Computed values

SevenNet-0 (machine-learned potential) predicts that ordered PbSn2Se1.5Te1.5 [P2/m] (remark: without LO-TO splitting) has a highest optical phonon frequency at Γ of 150 cm^-1.